When a single Fe atom adsorbed at the B step edge (triangular microfacet) of Pt(111) is calculated with transition-state theory on r²SCAN+rVV10 with PBEsol's prefactor (remark: this method missed its lab check on barriers; the slab's magnetism may be an artefact; the prefactor is assumed, and may be tenfold off), the single-path rate of adatom descent at the step via atomic exchange at 25 °C is 680000 s⁻¹, the single-path rate of adatom descent at the step via atomic exchange at 100 °C is 1.5e+07 s⁻¹, the single-path rate of adatom descent at the step via atomic exchange at 250 °C is 5.1e+08 s⁻¹ and the single-path rate of adatom descent at the step via atomic exchange at 400 °C is 3.6e+09 s⁻¹.